First-principles data

Au<sub>2</sub>Ru<sub>2</sub>MoTa (Amm2, no. 38) by vdW-DF-C09 => density of states within about 0.4 eV of the Fermi energy 0.699 states/eV per atom
Ta<sub>4</sub>Sr<sub>2</sub>Ca<sub>3</sub>Ba<sub>3</sub>O<sub>18</sub> (P-6, no. 174) by r2SCAN meta-GGA => highest zone-center phonon frequency of the computed cell 833.3 cm^-1
Mg<sub>4</sub>CdS<sub>4</sub>Se (I-4m2, no. 119), biaxially strained by -4.5% in the (110) plane by HLE17 => computed min. direct gap 3.558 eV
HfPtS3Se (Cm) by r2SCAN+rVV10 => mass density 6.975 g/cc, average nearest-neighbour interatomic distance 2.448 Å, unit cell dimension a 13.42 Å, unit cell dimension b 3.603 Å, unit-cell parameter c 5.996 Å, conventional unit cell angle β 115.7 °
V<sub>3</sub>O<sub>4</sub> (I4/mmm, no. 139) by HSE06 hybrid DFT (remark: doubtful) => maximum local spin moment 2.062 μB
Ag<sub>2</sub>BaSiTe<sub>4</sub> (I222, no. 23) by DFT-LDA => minimum optical phonon frequency ω<sub>min</sub> at the Γ point (imaginary modes negative) 14.77 cm^-1
GaPt<sub>2</sub>Zr<sub>2</sub>Sb (I-42d, no. 122), under an applied pressure of 4 GPa by PET-MAD-S 1.6 (machine-learned potential) => minimum optical phonon frequency ω<sub>min</sub> at the Γ point (imaginary modes negative) 95.65 cm^-1
MoTiN (P4/mmm, no. 123) by PET-OMat-S (machine-learned potential) => bulk elastic modulus 244 GPa